## Mn (Fm-3m)
DFT-PBEsol results
density of states within about 0.2 eV of the Fermi energy: 1.453 states/eV per atom
average vF: 4.118 10⁵ m/s
Hill-averaged shear modulus GH: 141.0 GPa
Young's modulus (Voigt–Reuss–Hill average): 367.5 GPa
single-crystal elastic constant C11: 426.7 GPa
single-crystal elastic constant C12: 252.9 GPa
lab value: Mn (α, complex cubic, I-43m): shear modulus = 77.6 GPa, Young's modulus = 200 GPa

## FeCo6Pt (P4/mmm, no. 123), under biaxial strain of +1.5% in the (110) plane
DFT-PBEsol results
density of states within about 0.2 eV of the Fermi energy: 1.154 states/eV per atom
near-EF spin polarization: -66.75 %
maximum local spin moment: 2.576 Bohr magnetons
strain energy: 6.779 meV atom⁻¹
average in-plane stress (σxx + σyy)/2 (tensile > 0): 6.504 GPa

## β-Sn
r2SCAN+D3(BJ) results
density of states within about 0.2 eV of the Fermi energy: 0.433 states/eV per atom
average vF: 13.54 10⁵ m/s

## SnMoS2Se2 (P3m1)
r2SCAN+rVV10 results
remark: doubtful
density of states within about 0.2 eV of the Fermi energy: 0.199 states/eV per atom

## TaCoNiSi2 (I-4m2, no. 119)
DFT (LDA) results
density of states within about 0.2 eV of the Fermi energy: 0.649 states/eV per atom

## In2O (Pn-3m)
LAK results
density of states within about 0.2 eV of the Fermi energy: 0.364 states/eV per atom

## TiBiFe2O6 (R3, no. 146), -2.25% uniaxial strain parallel to [0001]
DFT-r2SCAN results
remark: not the ground state
density of states within about 0.2 eV of the Fermi energy: 0.457 states/eV per atom
near-EF spin polarization: -100 %
maximum local spin moment: 3.902 Bohr magnetons

## Ti2Si (R-3m, no. 166)
DFT (LDA) results
density of states within about 0.2 eV of the Fermi energy: 0.511 states/eV per atom

## NiAgCu4Al2 (R3m), +1.6% uniaxial strain along [11-20]
RPBE results
density of states within about 0.2 eV of the Fermi energy: 0.309 states/eV per atom

## IrAl (P3m1, no. 156), under biaxial strain of -3% in the (0001) plane
DFT-r2SCAN results
density of states within about 0.2 eV of the Fermi energy: 0.534 states/eV per atom

## α-NiS (P63/mmc), +2.4% biaxial strain in the (11-20) plane
DFT (LDA) results
density of states within about 0.2 eV of the Fermi energy: 0.580 states/eV per atom
strain energy: 7.633 meV atom⁻¹
average in-plane stress (σxx + σyy)/2 (tensile > 0): 4.102 GPa

## CoPd3 (Pm-3m, no. 221)
PW91 results
remark: doubtful
density of states within about 0.2 eV of the Fermi energy: 1.622 states/eV per atom
average vF: 2.192 10⁵ m/s

## RuNbSe4 (P-6m2, no. 187)
rev-vdW-DF2 results
density of states within about 0.2 eV of the Fermi energy: 0.812 states/eV per atom

## Co5Cu (P-3m1), +1.6% biaxial strain in the (0001) plane, other dimensions held
WC results
density of states within about 0.2 eV of the Fermi energy: 1.089 states/eV per atom
near-EF spin polarization: -69.68 %
maximum local spin moment: 1.727 Bohr magnetons

## BaMoSb2 (I4/mmm, no. 139)
RPBE results
remark: doubtful
density of states within about 0.2 eV of the Fermi energy: 0.581 states/eV per atom

## HfMoCN (P3m1, no. 156)
DFT (LDA) results
density of states within about 0.2 eV of the Fermi energy: 0.345 states/eV per atom
average vF: 4.054 10⁵ m/s

## Mn2CoPd (P4/mmm, no. 123), +2% strain along [001], no Poisson relaxation
DFT-PBEsol results
density of states within about 0.2 eV of the Fermi energy: 0.552 states/eV per atom
average vF: 3.359 10⁵ m/s
near-EF spin polarization: 53.69 %
maximum local spin moment: 3.471 Bohr magnetons
strain energy: 3.313 meV atom⁻¹
uniaxial stress (tension positive): 4.308 GPa

## NbSSe, ultrathin sheet, +1% equibiaxial in-plane strain
DFT-PBE results
density of states within about 0.2 eV of the Fermi energy: 0.968 states/eV per atom
strain energy: 2.816 meV atom⁻¹
mean normal membrane stress (tension positive): 1.248 N/m

## GaP (I-4m2, no. 119)
DFT (LDA) results
density of states within about 0.2 eV of the Fermi energy: 0.339 states/eV per atom
average vF: 11.79 10⁵ m/s

## NbSi (Cmmm, no. 65)
DFT-r2SCAN results
density of states within about 0.2 eV of the Fermi energy: 0.477 states/eV per atom
average vF: 7.919 10⁵ m/s
Hill-averaged shear modulus GH: 85.11 GPa
Young's modulus (Voigt–Reuss–Hill average): 219.2 GPa
Hill-averaged Poisson ratio: 0.288
polycrystalline P-wave velocity: 6.679 km s⁻¹

## cubic perovskite SrRuO3
WC results
remark: doubtful
density of states within about 0.2 eV of the Fermi energy: 0.583 states/eV per atom
maximum local spin moment: 0.961 Bohr magnetons
lab value: SrRuO3 (perovskite, Pnma): ordered moment = 1.4 μB (for Ru, neutron diffraction)

## NbZrTi2Si4 (Pm, no. 6)
DFT-r2SCAN results
density of states within about 0.2 eV of the Fermi energy: 0.425 states/eV per atom

## CuSe (P63/mmc), started as NiAs type
PBE+D3(BJ) results
density of states within about 0.2 eV of the Fermi energy: 0.569 states/eV per atom
average vF: 6.206 10⁵ m/s
E − E(P63/mmc): -6.07 meV atom⁻¹

## Pt3S4Se2 (P-3m1, no. 164)
DFT-PBE results
remark: doubtful
density of states within about 0.2 eV of the Fermi energy: 0.144 states/eV per atom